| Compound | Symmetry | System | Method | Remark | Result |
|---|---|---|---|---|---|
| alpha-germanium | - | Nb(Ge) center, total spin moment of 1 μB in the 0 charge state and 2 μB in the -1 charge state | HSE06 | such values missed their lab check | E(q = 0, R_eq of q = -1) − E(q = 0, R_eq of q = 0) 0.03 eV; S_HR in charge state 0, from the geometry of charge state -1 2.1; ħΩ (charge 0, 0/-1 configuration coordinate) 15 meV; E(q = -1, R_eq of q = 0) − E(q = -1, R_eq of q = -1) 0.03 eV; S_HR in charge state -1, from the geometry of charge state 0 2.1; ħΩ (charge -1, 0/-1 configuration coordinate) 15 meV |
| alpha-diarsenic triselenide | - | Hf(As) center, Wyckoff position 4e, coordinated by 3 Se at 2.42 Å on average | HSE06 | a charge may not be stable; unreliable, as a larger cell changes the relaxation energy greatly; this method missed its lab check on levels | Franck–Condon relaxation energy on hole trapping by the 0 charge state 0.59 eV; ⟨ħω⟩ (h⁺ capture, initial q = 0) 12 meV |
| wurtzite aluminium nitride | - | Y(Al)-v(Al) pair, net spin moment: 2 μB for charge +1, 3 μB for charge 0, metastable defect configuration for charge 0 | HSE06 | the same atoms are lower as another defect; a lower electronic state was found; such values missed their lab check | E(q = +1, R_eq of q = 0) − E(q = +1, R_eq of q = +1) 1.21 eV; S_HR in charge state +1, from the geometry of charge state 0 26; ħΩ (charge +1, +1/0 configuration coordinate) 42 meV; E(q = 0, R_eq of q = +1) − E(q = 0, R_eq of q = 0) 1.17 eV; S_HR in charge state 0, from the geometry of charge state +1 24; ħΩ (charge 0, +1/0 configuration coordinate) 44 meV |
| CuAu-I ordered In0.5Ga0.5As | P-4m2, #115 | Pt(Ga) center, total spin moment of 0 μB in the +1 charge state and 1 μB in the 0 charge state | r²SCAN | the spin is unsure; such values missed their lab check | E(q = +1, R_eq of q = 0) − E(q = +1, R_eq of q = +1) 0.05 eV; S_HR in charge state +1, from the geometry of charge state 0 3.7; ħΩ (charge +1, +1/0 configuration coordinate) 11 meV; E(q = 0, R_eq of q = +1) − E(q = 0, R_eq of q = 0) 0.06 eV; S_HR in charge state 0, from the geometry of charge state +1 4.0; ħΩ (charge 0, +1/0 configuration coordinate) 12 meV |
| monoclinic hafnium(IV) oxide | P21/c, #14 | Fe(Hf) center, total spin moment of 5 μB in the -1 charge state and 4 μB in the -2 charge state | HSE06 | such values missed their lab check | E(q = -1, R_eq of q = -2) − E(q = -1, R_eq of q = -1) 0.94 eV; S_HR in charge state -1, from the geometry of charge state -2 17; ħΩ (charge -1, -1/-2 configuration coordinate) 49 meV; E(q = -2, R_eq of q = -1) − E(q = -2, R_eq of q = -2) 0.94 eV; S_HR in charge state -2, from the geometry of charge state -1 17; ħΩ (charge -2, -1/-2 configuration coordinate) 47 meV |
| diamond cubic Si | Fd-3m | B on Si's site next to a vacancy of Si, net spin 1 μB at charge 0 and 2 μB at charge -1 | HISS | the spin is unsure; such values missed their lab check | E(q = 0, R_eq of q = -1) − E(q = 0, R_eq of q = 0) 0.16 eV; S_HR in charge state 0, from the geometry of charge state -1 12; ħΩ (charge 0, 0/-1 configuration coordinate) 14 meV; E(q = -1, R_eq of q = 0) − E(q = -1, R_eq of q = -1) 0.29 eV; S_HR in charge state -1, from the geometry of charge state 0 18; ħΩ (charge -1, 0/-1 configuration coordinate) 16 meV |
| InGaZnO4 | P2/m | P on O's site, with its cations ordered, on the O site with 3 In + 1 Zn neighbours at a mean 2.12 Å, net spin 1 μB at charge +4 and 0 μB at charge +3 | r²SCAN | it has rearranged away from the named sites; one charge is never the lowest (negative U); an unsure charge correction; from an extrapolated curve; such values missed their lab check | E(q = +3, R_eq of q = +4) − E(q = +3, R_eq of q = +3) 0.95 eV |
| monoclinic zirconium(IV) oxide | P21/c, #14 | v(Zr) center, total spin moment of 0 μB in the 0 charge state and 1 μB in the -1 charge state | HISS | a lower electronic state was found; from an extrapolated curve; such values missed their lab check | E(q = -1, R_eq of q = 0) − E(q = -1, R_eq of q = -1) 4.85 eV |